According to DFT (r2SCAN), CrTi₂S₄ (C2/m) has a free-carrier plasma frequency of 2.05 eV, a square root of the mean-square Fermi velocity of 3.03 ×10⁵ m/s, a ρ0 × λ of 37.9 ×10⁻¹⁶ Ω m², a smallest intraband plasma frequency of 1.24 eV, a maximum plasma frequency of 2.71 eV and a ρ × λ (best axis) of 23.4 ×10⁻¹⁶ Ω m².